Calculated properties

We ran LDA on Ir6NbV (space group P-6m2) (remark: doubtful: it includes the strain energy of another functional's geometry) and found that its ΔH_mix relative to VIr3 (P63/mmc) and NbIr3 (P63/mmc) is 21.08 meV per atom.
We ran r²SCAN on Sc substituting for Ta (next to 12 Co, 3 Ta and 1 W) in Ta2WMoCo8 (space group P3m1) (1 in 6) and found that its substitution energy is -0.1 eV.
We ran r2SCAN+rVV10 on a Mg dopant on a Zn site in Cu6O8Zn (space group Fm-3m) (1 of 4 replaced) (remark: doubtful: it includes the strain energy of another functional's geometry) and found that its substitution energy is -3.0 eV.
When NZr4 (space group Cmce) is calculated with PET-OMat-S (machine-learned potential), the modulus of rigidity (Hill average) is 44.84 GPa, the VRH-averaged elastic modulus E is 118.9 GPa, the Hill-averaged Poisson ratio is 0.325, the aggregate compressional wave velocity VP is 5.175 km/s, the speed of sound (shear waves, polycrystal) is 2.633 km/s and the Debye temperature from elastic wave velocities is 326.6 K.